r2SCAN with semicore states run on InGaZnO4 (amorphous, low density, 4.75 g/cm³), O atom (bonded to 1 In, 1 Ga and 2 Zn at 1.87 to 2.23 Å), quenched structure 1, no defects (remark: such values missed their lab check; a learned potential made the glass) finished: ¹⁷O quadrupolar coupling constant C_Q = 3.27 MHz